Simulation summary

We ran rev-vdW-DF2 on the elementary step *Al(CH3CH(CH2)CH3)2Cl → *Al(CH3CH(CH2)CH3)Cl + *CH3CH(CH2)CH3 over the Al-terminated Ni2Al3 (10-11) facet and found that its Al-C distance in the transition state (breaking bond) is 2.79 Å, its magnitude of the transition state's imaginary frequency (rigid slab) is 58 cm-1, its net Bader charge on the adsorbate in the transition state is -1.35 e and its zero-point correction to the forward barrier is 0.03 eV.
When the reaction Al(CH3CH(CH2)CH3)2(iPr-amd)* → Al(CH3CH(CH2)CH3)(iPr-amd)* + CH3CH(CH2)CH3* on Al/Cu-terminated η2-CuAl(001) (axes b < c < a) (iPr-amd: N,N'-diisopropylacetamidinate) is calculated with rev-vdW-DF2, the Al-C distance in the transition state (breaking bond) is 2.25 Å, the magnitude of the transition state's imaginary frequency (rigid slab) is 81 cm-1, the net Bader charge on the adsorbate in the transition state is -0.53 e and the zero-point correction to the forward barrier is 0.00 eV.